Benchmark for ilmenite-type MgSnO3 (R-3)

Lattice constant a
- calculated, PBEsol: 5.279 Å
- calculated, HSE06: 5.256 Å
- calculated, r2SCAN: 5.266 Å
- calculated, LDA: 5.234 Å
- calculated, PBE: 5.329 Å
- experiment: 5.234 Å (rhombohedral)

Lattice constant c
- calculated, PBEsol: 14.1 Å
- calculated, HSE06: 14.1 Å
- calculated, r2SCAN: 14.09 Å
- calculated, PBE: 14.28 Å
- calculated, LDA: 13.94 Å
- experiment: 14.09 Å (ilmenite, X-ray diffraction)